Simulation summary

r2SCAN, static, by perturbation theory gives tetragonal Li5 O9 Si2 Ta1 (P4mm) a powder-averaged static d of 0.85 pm/V and a largest static d for like polarisations of 1.70 pm/V.

r2SCAN, static, by perturbation theory predicts that RbNbO2Br2 (Amm2) has a powder-averaged static d of 10.55 pm/V and a largest static d for like polarisations of 15.39 pm/V.

r2SCAN, static, by perturbation theory predicts that tetragonal PbTiO3 (P4mm) has a powder-averaged static d of 19.96 pm/V and a largest static d for like polarisations of 23.52 pm/V.

r2SCAN, static, by perturbation theory gives rhombohedral Cs1 Ga1 H4 (R3m) a powder-averaged static d of 0.69 pm/V and a largest static d for like polarisations of 1.04 pm/V.

r2SCAN, static, by perturbation theory predicts that rhombohedral Mg1 O6 Sb2 Ti1 (R3m) has a powder-averaged static d of 7.72 pm/V and a largest static d for like polarisations of 9.57 pm/V.

r2SCAN, static, by perturbation theory predicts that GeB2O3(OH)2 (Cm) has a powder-averaged static d of 1.34 pm/V and a largest static d for like polarisations of 2.53 pm/V.

r2SCAN, static, by perturbation theory gives ZnAlSbTe (Cc) a powder-averaged static d of 62.26 pm/V and a largest static d for like polarisations of 88.13 pm/V.

r2SCAN, static, by perturbation theory predicts that orthorhombic P2 S6 Ti1 (Fdd2) has a powder-averaged static d of 30.02 pm/V and a largest static d for like polarisations of 47.58 pm/V.